Simulation summary

According to ωB97M-V//ωB97X-D3(BJ), cleavage of the C$_2$F–F bond in gas-phase C$_2$F$_2$ (parent molecule: difluoroacetylene) (remark: not checked against measurements) has a dissociation energy at 0 K of 5.35 eV. At the transition-state theory on ωB97M-V//r2SCAN+rVV10 level, the reaction O-H* + MoO2Cl2 → O-MoO2Cl* + HCl at a full inhibitor layer of ethanol (bound by EtOH + OH* → C2H5O* + H2O; 3.4 per nm²) on amorphous SiO$_2$ with 4.1 OH/nm² (supercell area 1.45 nm², p$_{gas}$ = 10 Pa) (remark: not checked against measurements; one patch of a glass that a learned potential made; the slab has a lower form; with estimated vibrations) shows a log10 of the net rate per site in s⁻¹ at 250 °C, ignoring competing reactions of -7.0, a log10 of the net rate per site in s⁻¹ at 400 °C, ignoring competing reactions of -5.7 and a log10 of the net rate per site in s⁻¹ at 550 °C, ignoring competing reactions of -4.8. According to r2SCAN+rVV10, one triplet O2 molecule in organosilicate glass (SiCOH) with CH2 as a quarter of its bridges (modelled as Si32C16O48H32) (remark: not checked against measurements; the glass is a bond-switching model; the search can miss sites where the gas takes an electron or reacts) has an activation energy for permeation, from the gas phase to the top of the easiest path through the glass (median of 5 cells) of 0.37 eV, a permeation barrier including zero-point energy, from the gas phase to the top of the easiest path through the glass (median over 5 cells) of 0.41 eV, a migration barrier from the lowest-energy site to the highest saddle point on the most favorable path through the glass, median across 5 simulation cells of 0.66 eV and a diffusion barrier including zero-point energy, from the lowest-energy site to the top of the easiest path through the glass (median over 5 cells) of 0.67 eV. According to r2SCAN+rVV10, regular Zn-O bond near the a-HfO$_2$/a-InGaZn$_4$O$_7$ interface (0.2 Å into the amorphous HfO2 from interface 1, total charge 0, reaction: among the atoms of Zn-O + H2O, a step that breaks O-Hf and O-H and forms Ga-O, Zn-O, Zn-O, O-Hf and O-H) (remark: one path at one site in one model; not checked against measurements) has an E$_{IS}$ − E(site⁰) − E(H$_2$O, gas) of -0.57 eV. At the harmonic transition-state theory on optB88-vdW//rev-vdW-DF2 level, dissociation of adsorbed CH$_3$OH into CH$_2$OH* and H* on Si-terminated TaSi$_2$(10$\bar{1}$2) (remark: the same calculation in rev-vdW-DF2 missed its lab check on barriers) shows a log10 of the forward rate constant in s⁻¹ at 200 °C of -0.5, a log10 of the forward rate constant in s⁻¹ at 300 °C of 1.8, a log10 of the forward rate constant in s⁻¹ at 400 °C of 3.5, a lg(k$_{rev}$/s⁻¹) at 300 °C, site-normalised, unit coverages of -0.6 and a reactive sticking coefficient at 300 °C (log10) of -9.6. At the DFT-PBEsol level, interstitial Be ($\mathrm{Be_{i}}$) diffusion in InGaZnO$_4$ (IGZO) (P2/m) (with its cations ordered, path: the lowest for long-range travel along one line, charge +2) (remark: not checked against measurements) shows a migration energy barrier of 1.08 eV. According to PBEsol ΔSCF on r2SCAN+rVV10 geometries, a C atom (in C2H6Pt; bonded to 3 H and Pt; one of 2 alike) of reacted Pt(MeCp)Me3 (split into C8H13Pt (on Si) and CH3 (on Si)) on pristine p(2×2)-reconstructed Si(100) with buckled dimers (adsorbate coverage of 0.85 per nm²) (remark: its lab check passed, but had no case like this; other products may be lower) has a C 1s BE (vs. E$_{vac}$ of the adsorbate-free surface, one-point calibration to experiment) of 288.71 eV. According to r2SCAN with HSE06 band edges, Cu incorporated on the Si sublattice ($\mathrm{Cu_{Si}}$) in GeSi$_3$ (P$\bar{4}$m2) (ordered alloy, Wyckoff position 2g with 2 Si and 2 Ge neighbors at an average distance of 2.38 Å) (remark: a charge may not be stable; this method missed its lab check) has a lowest stable charge state of -2 e. At the DFT (r2SCAN) level, tetragonal P42/nmc Hf$_{0.5}$Zr$_{0.5}$O$_2$ with Sc substituting 6.25% of the cation sites and charge-compensating vacancies on 1.56% of the O sites (Hf$_{15}$Zr$_{15}$Sc$_2$O$_{63}$ SQS supercell, one configuration, matched to the polar phase's (001) plane at -3% biaxial strain, own lowest-energy orientation) (remark: the same calculation in r2SCAN+rVV10 missed its lab check) shows a total energy relative to the ferroelectric orthorhombic (Pca2_1) film of 3.6 meV per formula unit. At the optB88-vdW//rev-vdW-DF2 level, loss of one H atom from adsorbed CH$_3$CCH to the surface, forming CH$_3$CC* and H*, on Si-terminated MoSi$_2$(112) in the tetragonal phase (remark: not checked against measurements; the surface itself rearranges) shows an energy change of the surface reaction, each species adsorbed on its own of -0.28 eV. At the harmonic transition-state theory on RPBE//rev-vdW-DF2 level, the reaction Ir(MeCp)(chd)* → Ir(cyclo[C(CH2)CHCHCHCH])(chd)* + H* on Ir(211) (chd: 1,3-cyclohexadiene) (remark: a pose with a barely broken bond is lower) shows a lg(k$_{rev}$/s⁻¹) at 300 °C, site-normalised, unit coverages of -7.1. According to DFT-PBEsol, AlN (wurtzite), Lu content 33.3% of cation sites ((0001) layer under equibiaxial strain of +2%, one Al$_{32}$Lu$_{16}$N$_{48}$ special quasi-random cell, domain-wall-free polarity inversion through the h-BN-like layered structure) (remark: not checked against measurements) has a polarization reversal barrier of 167.8 meV per formula unit, an energy offset of the reversed-polarization state from the starting state, without dopant migration of 1.5 meV per formula unit and a P$_s$ along c (ΔP/2) of 94.6 μC/cm2. According to r2SCAN+rVV10//rev-vdW-DF2, BC* → B* + C* on NiSi$_2$(111) (Si-terminated) (remark: the same calculation in rev-vdW-DF2 missed its lab check) has an activation energy from the adsorbed reactant of 2.51 eV. At the DFT (r2SCAN) level, a Zn atom (bonded to 4 O; 3.84 Å from the defect) at an O vacancy (charge +2; the missing O was bonded to 1 Ga and 2 Zn; nearest metals Zn at 2.0 Å, Ga at 2.0 Å, Zn at 2.5 Å, Zn at 3.2 Å and Ga at 3.2 Å) in amorphous Ga-Zn oxide (Ga:Zn = 1:5) (remark: not checked against measurements; a learned potential made the glass; without the cell's charged background, about 0.2 eV higher per unit of positive charge; with the core hole its sign may differ) shows a Zn 1s binding energy shift in the initial-state approximation, relative to the Zn mean in the pristine film of -0.74 eV and an initial-state contribution to the Zn 1s binding energy shift, referenced to the same atom with no defect present of -0.03 eV. According to HSE06 on r2SCAN geometries, an In atom (neighbours O at 2.16, 2.16, 2.20, 2.22, 2.23 and 2.31 Å; nearest metal Zn at 3.05 Å; 5.56 Å from the defect) at an O vacancy (charge +1; the missing O was bonded to 4 Zn; nearest metals Zn at 2.0 Å, Zn at 2.1 Å, Zn at 2.2 Å, Zn at 3.2 Å and Zn at 3.3 Å) in In-Ga-Zn oxide (amorphous, 1:1:4 metal atomic ratio) (remark: not checked against measurements; a learned potential made the glass; this method's Ga and In couplings were 30 to 70% too small in two measured radicals; the isotropic part lacks core polarization; this form is never the stable one in HSE06) has a ¹¹⁵In hyperfine tensor average (A$_{xx}$ + A$_{yy}$ + A$_{zz}$)/3 of 75.5 MHz, a ¹¹⁵In hyperfine coupling tensor principal component (smallest in magnitude) of 73.5 MHz, a ¹¹⁵In hyperfine interaction along the principal axis of second-strongest coupling of 73.7 MHz and a principal ¹¹⁵In hyperfine coupling constant of greatest magnitude of 79.2 MHz. At the CCSD(T)//ωB97X-D3(BJ) level, the dissociative (e,2e) ionization of gas-phase Ir(CO)$_2$(NO) to CO⁺ and neutral Ir(CO)(NO) (remark: not checked against measurements; some of this molecule's thresholds have a large triples correction) shows a thermodynamic threshold energy at 0 K of 15.42 eV.